Simulation summary

At the HSE06 + transition-state theory with a kT/h prefactor level, V_O near the interface of orthorhombic Hf0.5Zr0.5O2 with its (100) face on amorphous Al2O3 (2.3 Å into the amorphous Al2O3 from interface 1, total charge +1, reaction: H in the O vacancy → the vacancy + H on a nearby anion) (remark: one path at one site in one model; the products have a lower arrangement; not checked against measurements) shows a log10(k_rev/s⁻¹) with zero-point energy correction at 125 °C of 2.7 and a log10(k_rev/s⁻¹) with zero-point energy correction at 400 °C of 7.1.